Calculated properties

We ran DFT-r2SCAN on Co_Fe in Fe1 Ta2 V1 (space group P4/mmm) (substituted fraction x = 1/8) (remark: doubtful) and found that its density of states within about 0.4 eV of the Fermi energy is 0.742 states/eV per atom, its spin polarization near the Fermi level is -17.77 %, its net magnetic moment of the simulation cell (spin only) is 1.609 μB and its largest atomic spin magnetic moment is 1.429 μB.